DFT results

Within DFT-PBEsol, Pt5CuP in P4/mmm is found to have a volume per atom of 14.6 Å³/atom.

MgPb4Zn2Te7 in Imm2 (on the lattice of MgCd4Zn2Te7) was studied in vdW-DF2 (remark: doubtful: the gap is so narrow that the bands may be crossed or inverted), where its calculated direct band gap equals 0.309 eV.

Within PBEsol+DMFT, double perovskite Ba2FeMoO6 ((110) in-plane biaxial strain of -0.8%) is found to have a calculated band gap E_g of 0.00 eV.

Ga2Sb2NP3 in P3m1 was studied in DFT-r2SCAN, where its crystal density equals 4.632 g/cm3, its mean NN distance equals 2.326 angstrom, its unit cell dimension a equals 3.817 angstrom, its lattice constant c equals 13.92 angstrom and its average distance from the Sb site to its 4 nearest neighbors equals 2.581 angstrom.